First-principles data

ferroelectric orthorhombic hafnium dioxide, vacancy-Ti pair (VO–TiHf), charge -2, spin 1, on the O site with 4 Hf at a mean 2.18 Å, about C1 symmetry, nucleus: Hf with 6 O at 2.06 to 2.22 Å, 3.21 Å from the atom with the most spin / DD-PBE0 on HSE06 geometries (remark: hardly checked against measurements for such a metal; the electron may be partly the host's own; the isotropic part lacks core polarization) / Hf-177 isotropic HFCC -6.58 MHz / ¹⁷⁷Hf dipolar HFC A_dip (A∥ = A_iso + 2A_dip) 0.40 MHz
ordered Hf0.5Zr0.5O2 in Pc, #7, Si-C pair (SiHf–CO), polar orthorhombic phase, Hf and Zr in alternate (001) planes, charge +1, spin 1/2, on the O site with 2 Hf and 1 Zr at a mean 2.11 Å, about C1 symmetry, nucleus: Hf with 7 O at 2.09 to 2.24 Å, 3.11 Å from the atom with the most spin / HSE06 (remark: the isotropic part lacks core polarization) / Hf-177 isotropic HFCC 23.9 MHz / ¹⁷⁷Hf dipolar HFC A_dip (A∥ = A_iso + 2A_dip) 1.33 MHz